DFT results

HfCl4 adsorbed on a full inhibitor layer of iodoethane (bound by EtI → C2H5* + I*; 2.7 per nm²), less one molecule per cell, on bare Cu(111) (1.48 nm² cell) was studied in r²SCAN+rVV10, where its closest Cl···Cu contact, Cl of the molecule to Cu of the surface equals 2.42 angstrom, its closest Hf···Cu contact, Hf of the molecule to Cu of the surface equals 2.62 angstrom, its h(Hf) of the precursor above the uppermost heavy atom of the unperturbed layer equals -0.3 angstrom and its q_Bader of the adsorbed molecule equals -0.27 e.